Simulation summary

## C dangling bond (backed by three Si, a C adatom over a second-layer C) with added H near the interface of nitrided SiO2 on the polar faces of 4H-SiC, 0.4 Å into the amorphous SiO2 from interface 1, the Si face, (0001), of 4H-SiC against nitrided SiO2
HISS results
remark: one site in one model; a lower structure may be missing; the same calculation in HSE06 missed its lab check
ΔE$_{pass}$ (molecular H$_{2}$ reference, E$_{F}$ at 4H-SiC midgap, negative if exothermic): -1.34 eV